Calculated properties

Crystal & Space group & System & Method & Result \\
\hline
rhombohedral CdHgSSe(11$\bar{2}$0) & R3m & 4.2 Å film & PBEsol & mean NN distance 2.489 Å; film thickness measured between the outermost atomic centers 2.694 Å; shortest nearest-neighbor distance 2.452 Å \\
orthorhombic FeCo(010) & Cmmm & 12.1 Å film & PBE & mean NN distance 2.426 Å; film thickness measured between the outermost atomic centers 10.19 Å; shortest nearest-neighbor distance 2.380 Å \\
fluorite CaF$_{2}$(111) & - & 9.4 Å film & r2SCAN & mean NN distance 2.344 Å; film thickness measured between the outermost atomic centers 7.855 Å; shortest nearest-neighbor distance 2.339 Å \\
tetragonal PbZnO$_{2}$ & P4mm & two-dimensional (2D) nanosheet, 3 layers & r²SCAN+rVV10 & mean NN distance 2.080 Å; thickness d from the bottommost to the topmost atom 10.38 Å; average interlayer spacing 4.377 Å \\
Sr2HfTiO6 & I4/m & (100) surface, 8.4 Å film & PBEsol & mean NN distance 2.038 Å; film thickness measured between the outermost atomic centers 7.619 Å; shortest nearest-neighbor distance 1.760 Å \\
rhombohedral Sb$_{2}$S$_{3}$ & R$\bar{3}$m & two-dimensional (2D) nanosheet, 1 layer & PBE+D3(BJ) & mean NN distance 2.705 Å; thickness d from the bottommost to the topmost atom 6.506 Å; a-axis length 3.870 Å \\
tetragonal RuIn$_{3}$(001) & P4$_{2}$/mnm & 7.4 Å film & PBE & mean NN distance 2.708 Å; film thickness measured between the outermost atomic centers 7.095 Å; shortest nearest-neighbor distance 2.640 Å \\
InCu3O2 & R-3m & (0001) surface, 6.5 Å film & PBEsol & mean NN distance 1.915 Å; film thickness measured between the outermost atomic centers 4.101 Å; shortest nearest-neighbor distance 1.823 Å \\